When a Nb_W center in a sheet of Cu2WP2Cl2 (1 of 4 replaced) is calculated with r2SCAN+rVV10, the net μ_spin per cell is 1 μ_B and the largest single-site spin moment (m_max) is 0.173 μ_B.